DFT results

LuNbO4 (P2/c), (001) surface, 7.8 Å film by SevenNet-l3i5 (machine-learned potential) -> surface energy 0.80 J/m²
Sn4PbS3Te2 (R3m), (11-20) surface, 8.6 Å film by PW91 (remark: doubtful: it includes the strain energy of another functional's geometry) -> surface energy 0.25 J/m²
hexagonal Na3Sb (P63/mmc), (0001) surface, 9.5 Å film by DFT (PBE) (remark: doubtful: it includes the strain energy of another functional's geometry) -> surface energy 0.25 J/m²
Ag2Na2OTe (100) (Cmm2, no. 35), 12.2 Å film by DFT (PBE) -> surface energy 0.21 J/m²